{"formula": "half-Heusler TiIrAs", "case": "P = 2 GPa", "xc": "SevenNet-0 (machine-learned potential)", "min. optical phonon freq. at Γ (imag. as negative) [1/cm]": 147.4}
{"formula": "Cs2HfF6", "sg": "Fm-3m", "xc": "GGA-PBEsol", "B_0 [GPa]": 14}